Computed values

We ran GFN1-xTB (tight binding) on ordered NbS0.75Se1.25 (P3m1, no. 156) (biaxially strained by -1.5% in the (0001) plane) and found that its strain energy E_s is 2.483 meV per atom and its half-trace of the in-plane stress tensor (compression negative) is -1.910 GPa. When ordered Sn0.125Si0.375Ge0.5 (Cm, no. 8) (biaxially strained by -0.8% in the (001) plane) is calculated with DFT (LDA), the strain energy E_s is 1.615 meV per atom and the half-trace of the in-plane stress tensor (compression negative) is -1.478 GPa. When VMoN2 (P-3m1) (+1.2% biaxial strain in the (0001) plane) is calculated with MACE-MPA-0 (machine-learned potential), the strain energy E_s is 4.739 meV per atom and the half-trace of the in-plane stress tensor (compression negative) is 6.465 GPa. We ran MACE-MPA-0+D3(BJ) (machine-learned potential) on ordered Zr0.5Ti0.5O2 (I4_1/amd, no. 141) (+1.5% (100) biaxial strain, out-of-plane dimension fixed) and found that its strain energy E_s is 8.135 meV per atom and its half-trace of the in-plane stress tensor (compression negative) is 6.628 GPa. When GeSi4 (R-3m) (+1.5% uniaxial strain along [1-100]) is calculated with DFT-PBE, the strain energy E_s is 2.223 meV per atom and the tension-positive uniaxial stress is 2.249 GPa. When GeSi2N4 (Pm, no. 6) (+2% uniaxial deformation along [010], cell otherwise fixed) is calculated with DFT (LDA) (remark: doubtful), the strain energy E_s is 6.038 meV per atom. We ran DFT-PBE on HfPbLa2O6 (R-3, no. 148) (biaxially strained by +1.5% in the (0001) plane) and found that its strain energy E_s is 5.650 meV per atom and its half-trace of the in-plane stress tensor (compression negative) is 3.797 GPa. We ran DFT-r2SCAN on Pb3ZrNb2O9 (P4/mmm) (+2% biaxial strain in the (001) plane) (remark: doubtful) and found that its strain energy E_s is 11.69 meV per atom. When NiCo3Ge4 (R3, no. 146) (biaxially strained by -0.8% in the (0001) plane) is calculated with BLYP, the strain energy E_s is 0.939 meV per atom and the half-trace of the in-plane stress tensor (compression negative) is -1.313 GPa. When kesterite-type copper magnesium tin sulfide (biaxially strained by +1% in the (001) plane) is calculated with DFT-PBE, the strain energy E_s is 0.809 meV per atom and the half-trace of the in-plane stress tensor (compression negative) is 0.664 GPa. We ran PET-MAD-S 1.6 (machine-learned potential) on NbZr2N3 (P-3m1, no. 164) (biaxially strained by -1% in the (0001) plane) and found that its strain energy E_s is 2.204 meV per atom and its half-trace of the in-plane stress tensor (compression negative) is -2.911 GPa. When ordered ZnGe0.5Si0.5N2 (Pc, no. 7) (+1% [001] uniaxial strain) is calculated with SevenNet-0 (machine-learned potential), the strain energy E_s is 0.790 meV per atom and the tension-positive uniaxial stress is 2.328 GPa. We ran PET-OMat-S (machine-learned potential) on Zr2NbO6 (P-3m1, no. 164) (biaxially strained by +2.4% in the (0001) plane) and found that its strain energy E_s is 11.14 meV per atom and its half-trace of the in-plane stress tensor (compression negative) is 6.661 GPa. When ScCu2InO4 (C2/m) (-1.5% biaxial strain in the (001) plane) is calculated with DFT-PBEsol, the strain energy E_s is 4.383 meV per atom and the half-trace of the in-plane stress tensor (compression negative) is -3.497 GPa. When In2Sr (P6_3/mmc, no. 194) (-1% [1-100] uniaxial strain) is calculated with PET-OMAD-S (machine-learned potential), the strain energy E_s is 0.512 meV per atom and the tension-positive uniaxial stress is -0.587 GPa. We ran DFT-PBEsol on SnPb2S2Se (Imm2, no. 44) (+1% [100] uniaxial strain) and found that its strain energy E_s is 0.437 meV per atom and its tension-positive uniaxial stress is 0.612 GPa.